First-principles data

r2SCAN+rVV10 run on one Bi atom on free-standing monolayer 1H-MoTe2 with O in place of one Te of the upper face (remark: not checked against measurements; assumes that the spin changes freely) finished: E_b(top→bottom) through the sheet, referenced to the landing site = 3.22 eV, penetration barrier from below, relative to the landing site = 3.00 eV
HSE06+rVV10 on r2SCAN+rVV10 geometries run on single Nb adatom on suspended graphene with a 555-777 divacancy (3 pentagons, 3 heptagons) (remark: not checked against measurements) finished: activation energy for penetration of the sheet from the site where it lands = 3.62 eV
r2SCAN+rVV10 run on one C guest atom on a free-standing graphene sheet with a one-ring, six-atom pore whose 6 pore-edge carbons each hold one H (remark: r2SCAN+rVV10 missed the one such barrier measured; a lower site may be missing; only between two bound sites, not for getting free; leaving the opening costs more; changing places with one of the sheet's atoms may be far easier) finished: barrier to cross the sheet from the site where it first adsorbs = 1.83 eV
HSE06+rVV10 on r2SCAN+rVV10 geometries run on Cs adatom on a free-standing 1H-MoTe₂ monolayer containing a single top-layer Te vacancy (remark: not checked against measurements) finished: E_b(top→bottom) through the sheet, referenced to the landing site = 5.35 eV, penetration barrier from below, relative to the landing site = 5.19 eV
HSE06-D3(BJ) on r2SCAN+rVV10 geometries run on one N atom on free-standing graphene with one O_4V_2 centre (a divacancy whose 4 rim atoms are O) (remark: r2SCAN+rVV10 missed the one such barrier measured; bonds of the sheet break open; partly strain, at r2SCAN+rVV10's lattice constant) finished: barrier to cross the sheet from the site where it first adsorbs = 2.12 eV, ΔE from the free atom to the saddle point for through-sheet diffusion = 0.10 eV, energy relative to ½ N₂ at the transition state for passing through = 4.97 eV, transition-state energy for passing through, relative to an adatom on the pristine sheet = 0.51 eV
RPBE-D3(0) on r2SCAN+rVV10 geometries run on single B atom on a pristine freestanding 1H-MoS₂ monolayer (remark: r2SCAN+rVV10 missed the one such barrier measured; the top may be in a higher spin state; only between two bound sites, not for getting free; the top is a crossing of two spin states, not a saddle; partly strain, at r2SCAN+rVV10's lattice constant) finished: barrier to cross the sheet from the site where it first adsorbs = 0.84 eV
HSE06+rVV10 on r2SCAN+rVV10 geometries run on one Cs atom on free-standing monolayer 1T-PtS2 with two S vacancies, one in each face and as close as they can be (remark: not checked against measurements; the empty opening is metastable) finished: activation energy for penetration of the sheet from the site where it lands = 4.44 eV
RPBE on r2SCAN+rVV10 geometries run on Ca single atom on free-standing 1H-phase MoS₂ monolayer with one Re dopant occupying one Mo site (remark: not checked against measurements) finished: activation energy for penetration of the sheet from the site where it lands = 5.96 eV
r2SCAN+rVV10 run on lone Cd atom on a substrate-free pristine 1T-HfS₂ single layer (remark: not checked against measurements; may not be converged) finished: activation energy for penetration of the sheet from the site where it lands = 4.90 eV
RPBE on r2SCAN+rVV10 geometries run on one Sc atom on a free-standing 1H-MoTe₂ monolayer with a top-bottom Te vacancy pair at the closest possible separation (remark: not checked against measurements; a trap on the path costs more to leave; leaving the opening costs more) finished: activation energy for penetration of the sheet from the site where it lands = 0.89 eV
rev-vdW-DF2 on r2SCAN+rVV10 geometries run on one Mg adatom on free-standing monolayer 1T-PtSe₂ with one Pt vacancy (remark: not checked against measurements; may not be converged; a trap on the path costs more to leave; from below, a trap on the path costs more to leave; leaving the opening costs more) finished: penetration barrier from below, relative to the landing site = 1.01 eV
r2SCAN+rVV10 run on Fe single atom on defective free-standing 1H-MoSe₂ monolayer with a four-atom vacancy (1 Mo + 3 neighbouring Se) cut from the upper side (remark: not checked against measurements; leaving the opening costs more) finished: E_b(top→bottom) through the sheet, referenced to the landing site = 0.22 eV, penetration barrier from below, relative to the landing site = 0.14 eV
HSE06+rVV10 on r2SCAN+rVV10 geometries run on isolated Sn atom on substrate-free 1T-HfSe₂ single layer with a cross-layer Se vacancy pair on nearest-neighbour top and bottom sites (remark: not checked against measurements; may not be converged; the empty opening is metastable; assumes that the spin changes freely; leaving the opening costs more) finished: activation energy for penetration of the sheet from the site where it lands = 0.22 eV, activation energy for penetration of the sheet from its lowest-energy site = 0.43 eV
rev-vdW-DF2 on r2SCAN+rVV10 geometries run on isolated Sc atom on substrate-free 1T-ZrS₂ single layer with a cross-layer S vacancy pair on nearest-neighbour top and bottom sites (remark: not checked against measurements; may not be converged; the empty opening is metastable; a trap on the path costs more to leave; the highest hop lies on one face, not in the crossing) finished: activation energy for penetration of the sheet from the site where it lands = 1.12 eV